DFT results

According to r²SCAN+rVV10, AgGe<sub>2</sub>Br<sub>5</sub> (space group C2/m) has a calculated density of 4.74 g cm⁻³, a formation energy with respect to competing phases of 17 meV atom⁻¹ and a cohesion energy of 2.83 eV atom⁻¹.

According to r2SCAN, Sr<sub>2</sub>LaO<sub>3</sub>(130) (space group Immm) has a surface energy σ of 0.5 J m⁻².

According to HSE06, TiNbVO<sub>6</sub> (space group P2<sub>1</sub>) has a calculated minimum vertical gap between the valence and conduction bands of 2.27 eV.

According to r2SCAN, LaThRu<sub>2</sub>As<sub>2</sub>O<sub>2</sub> (space group P4mm) has a net magnetic moment μ of 0.0 μ_B/atom.